{"formula": "amorphous In-Ga oxide (In:Ga = 1:2)", "case": "O atom (bonded to 1 In and 2 Ga at 1.88 to 2.06 Å), defect-free, quenched sample 8", "xc": "LAK on r2SCAN geometries", "remark": "such values missed their lab check; a learned potential made the glass", "¹⁷O C_Q [MHz]": 5.49}
{"formula": "am-In2O3", "case": "O atom (bonded to 4 In; 3.50 Å from the defect) (the lower in coupling of 2 such) at an O vacancy (charge +2; the missing O was bonded to 3 In; nearest metals In at 2.2 Å, In at 2.3 Å, In at 2.4 Å, In at 3.1 Å and In at 3.2 Å)", "xc": "HSE06 on r2SCAN geometries", "remark": "such values missed their lab check; a learned potential made the glass", "¹⁷O C_Q [MHz]": -3.05}
{"formula": "(201) surface of centrosymmetric antipolar orthorhombic HfO2 (Pbca)", "case": "long axis a, water at μ = -1.0 eV w.r.t. the isolated H2O energy at 0 K, minimum-energy termination found", "xc": "r2SCAN+rVV10", "remark": "this method missed its lab check", "γs [J m⁻²]": 1.25}
{"formula": "interstitial O in amorphous InGaZnO4 of low density (5.53 g/cm³)", "case": "at a site where it rests at charge 0 as a peroxide ion, with O bonded to Zn at 1.89 Å, In at 2.10 Å, and O bonded to Ga at 1.88 Å, Zn at 2.13 Å, Fermi level at the conduction band minimum, against ½O2", "xc": "r²SCAN", "remark": "a learned potential made the glass; not checked against measurements, and a related check on crystals missed; a single hole may be bound too weakly; one site in one model", "E_f (q = -1) [eV]": -0.35}
{"formula": "GaN(10-10) with one OH on each top Ga and one H on each top N, with adsorbed PH3", "case": "molecular adsorption, coverage 1.01 nm⁻²", "xc": "r2SCAN+rVV10", "shortest non-bonded adsorbate P to surface H distance [Å]": 2.75, "largest Δr(P–H) upon adsorption [Å]": -0.003}
{"formula": "reaction Hf(CH3)(NH2)Cp2* → Hf(CH3)Cp2* + NH2* on Hf/N-terminated HfN(100)", "xc": "optB88-vdW//rev-vdW-DF2", "remark": "the same calculation in rev-vdW-DF2 missed its lab check", "energy barrier for the surface reaction from the adsorbed initial state [eV]": 0.82}
{"formula": "dimerized Ge(100) (2×1) fully covered by OH/H pairs, one per dimer, with the OH groups in line along one side of the row", "case": "C atom (in C8H25HfN4; bonded to 3 H and N; C-N 1.48 Å; one of 4 alike) of reacted Hf(NMe2)4 (turned into C8H26HfN4O (with H2O from the slab, on Ge and O)), coverage = 0.78/nm2", "xc": "r2SCAN ΔSCF on r2SCAN+rVV10 geometries", "remark": "not checked against measurements; other products may be lower", "C 1s binding-energy shift relative to gas-phase Hf(NMe2)4 (C bonded to 3 H and N), averaged over 8 atoms of this kind [eV]": -1.01, "initial-state part of the C 1s shift relative to C bonded to 3 H and N in gaseous Hf(NMe2)4, a mean over 8 such atoms [eV]": 0.62, "screening (final-state) component of the C 1s XPS shift relative to the 8-atom average for C bonded to 3 H and N in free Hf[N(CH3)2]4 molecules [eV]": -1.63}
{"formula": "amorphous indium-zinc oxide (1:2 In:Zn)", "case": "O atom (bonded to 3 In and 1 Zn; 3.20 Å from the defect) at interstitial H (charge -1; as a hydroxyl; nearest metals In at 2.4 Å, Zn at 2.5 Å, Zn at 2.5 Å, In at 2.6 Å and Zn at 3.4 Å)", "xc": "HSE06 on r2SCAN geometries", "remark": "such values missed their lab check; a learned potential made the glass; it may ionize in a larger cell; metals trap two of the electrons, and in HSE06 such forms are almost never as stable as charge +1", "¹⁷O C_Q [MHz]": 3.38}
{"formula": "Hf0.5Zr0.5O2 in the polar orthorhombic Pca2_1 structure doped with Si at 3.12% of cation sites and containing uncompensated O vacancies at 3.12% of O sites", "case": "zero stress, single Zr16Hf15SiO62 SQS, homogeneous polarization switching via Pbcm, O ions crossing the cation planes", "xc": "r2SCAN+rVV10", "remark": "not checked against measurements", "polarisation switching barrier [meV per formula unit]": 140.3, "energy of the switched state relative to the initial state, with the dopant sites unchanged [meV per formula unit]": 30.8, "Ps along c (ΔP/2) [μC cm⁻²]": 68.6}
{"formula": "antipolar Pbca HfO2 (001) slab in vacuum (6 cation layers)", "case": "10.0 × 5.2 × 5.0 Å cell setting, bare surfaces, 2 Hf replaced by La in the topmost cation layer and 1 O removed from the slab per 52 Å² cell", "xc": "PBEsol on r2SCAN+rVV10 geometries", "remark": "not checked against measurements", "La dissolution energy from hexagonal-phase La2O3, with monoclinic HfO2 as by-product [eV per La]": -0.548, "dopant-induced shift in the vacuum-level step ΔE_vac (dopant side minus far side) [eV]": -2.24}
{"formula": "pseudomorphic Si0.5Ge0.5/Si(001)", "case": "Si vacancy (charge -1; spin moment 1 μB; 0.7 Å into the Si0.5Ge0.5 from the interface; nearest its centre are Si at 2.0 Å, Si at 2.0 Å and Ge at 2.0 Å) in a stack", "xc": "PBEsol on HSE06 geometries", "remark": "atoms' shifts narrowly missed their lab check; one small model of the interface", "defect-induced Si 2p core-level binding energy shift (initial-state approximation, mean of 4 atoms at 3.8 Å from the defect centre) [eV]": -0.23, "defect-induced Si 2p core-level binding energy shift (initial-state approximation, mean of 3 atoms at 3.9 Å from the defect centre) [eV]": -0.34, "defect-induced Ge 2p BE shift in the initial-state approximation (one atom, 3.9 Å from the defect center) [eV]": -0.33, "defect-induced Si 2p BE shift in the initial-state approximation (one atom, 4.5 Å from the defect center) [eV]": -0.19}
{"formula": "two-step (AB) thermal ALD of Pt on single-crystal Pt(111), A = PtF6, B = HCOOH", "case": "doses: 10 Pa for 2 s then 100 Pa for 10 s, with 5 s purges", "xc": "a mean-field microkinetic model on r2SCAN+rVV10//rev-vdW-DF2 (worse than guessing on published processes)", "remark": "this model missed its lab check; near this end, the outcome rests on a by-product's vapour pressure, which is very unsure", "upper bound of the ALD temperature window, 50–400 °C scan [°C]": 225}